Calculated properties

formula; system; theory; remark; result
non-crystalline SiO₂ carrying 4.1 OH per nm² of surface; "Hf atom (in C2H6HfO2; bonded to 2 O, and to 3 O of the surface) of the adsorbed product of the step O-H* + O-Hf(OMe)3* → (O)2Hf(OMe)2* + MeOH (earlier: Hf(OMe)4 monomer binds at O-H and loses OMe as MeOH), adsorbate coverage of 0.69 per nm²"; HSE06 ΔSCF on r2SCAN+rVV10 geometries; "its lab check passed, but had no case like this; one small patch, and a learned potential made the glass; the surface is metastable, as it has a lower form; its calibration, in a metal, may not carry over; the product may have lower forms; less sure for a transition metal in a compound"; hafnium 4f7/2 ionisation energy referred to the adsorbate-free surface's vacuum level after calibration against a single measured line 22.52 eV
non-crystalline HfO₂ carrying 6.7 OH per nm² of surface; -; r2SCAN ΔSCF on r2SCAN+rVV10 geometries; "its lab check passed, but had no case like this; one small patch, and a learned potential made the glass; its calibration, in a metal, may not carry over"; bulk-like Hf 4f7/2 binding energy at about 6 Å depth (vacuum-level reference, calibrated using one measured line) 20.53 eV